Crystal & System & Theory & Remark & IR intensity gain per cell, expressed as a single line of equal peak height [km/mol] \\
\hline
Si(111) with 100% of its topmost atoms present as Si–H (one H each) & gain peak (mostly the C-H stretch of CH2 bonded to C and N; the higher in wavenumber of 2 such) in the infrared difference spectrum (after less before, reacting groups only, field normal to the surface, 20 cm-1 line width) of the step Si-H* + Hf(NEtMe)4 → Si-Hf(NEtMe)3* + HNEtMe, 1.2 nm² supercell & r²SCAN+rVV10 & not checked against measurements; this method's intensities are noisy on Si and Ge, and weak ones by twofold or more; the product may have lower forms & 3.7 \\